Q: What does PBEsol ΔSCF on r²SCAN geometries give for a vacant sulfur site adjacent to a vacant sulfur site in cubic zinc sulfide (charge +2, atom: Zn with 2 S at 2.41 to 2.50 Å and 2 Zn at 2.69 to 2.75 Å, part of the defect) (remark: such values missed their lab check, which had only other elements)?
A: The core-level Zn 2p binding-energy shift (relative to the perfect crystal) is 0.88 eV.

Task: estimate the LAK ΔSCF on r²SCAN geometries result for a Zn atom (with a share of the trapped electrons; neighbours O at 1.98, 2.01 and 2.16 Å; nearest metal Zn at 2.55 Å; 1.67 Å from the defect) at an O vacancy (charge 0; the missing O was bonded to 1 In, 1 Ga and 2 Zn; nearest metals Zn at 1.6 Å, Zn at 1.7 Å, In at 2.2 Å, Ga at 2.4 Å and Zn at 2.8 Å) in amorphous InGaZnO_x (In/Ga/Zn molar ratio 1/3/6) (remark: not checked against measurements; a learned potential made the glass).
Answer: core-level Zn 2p binding-energy shift (relative to its element's mean in the defect-free film) -0.01 eV